Within TASK, Si-on-Al substitutional defect near the amorphous Al2O3/amorphous InGaZn4O7 heterointerface (at a depth of 0.5 Å in amorphous Al2O3 from interface 1, 5-fold coordinated by O) (remark: one site in one model; shallow levels aren't counted) is found to have a q for E_VBM ≤ E_F ≤ E_CBM in a-InGaZn4O7 of 1 e.

Ga interstitial near the amorphous HfO2/amorphous InGaZn4O7 interface (1.0 Å into the amorphous InGaZn4O7 from interface 2, bonded to 5 O at charge +3) was studied in r²SCAN (remark: one site in one model; shallow levels aren't counted; includes a wider rearrangement of the stack; the defect moves or rebonds away from this site), where its q for E_VBM ≤ E_F ≤ E_CBM in a-InGaZn4O7 equals 3 e.